Calculated properties

Si, In_Si-Coᵢ complex, 0 charge state, spin-1, near-C_3v symmetry; DD-PBE0 on HSE06 geometries; net unpaired spin on all cobalt atoms combined 1.58 electrons; net unpaired spin on all indium atoms combined 0.07 electrons; net unpaired spin on all silicon atoms combined 0.34 electrons